Si(001)-(2×1) surface terminated with hydrogen except at the reaction site, band of the Si-C stretch of CH bonded to C and Si (mixed with the motion of the slab's own bonds; 2 modes per cell) at the reacting site after the step C2H2(g) → C2H2* (at the two atoms of one dimer (bare Si and bare Si)), A_cell = 2.4 nm² by r2SCAN+rVV10 (remark: the product may have lower forms) -> lowest harmonic frequency in the band 694 1/cm, maximum harmonic wavenumber among the band's modes 714 1/cm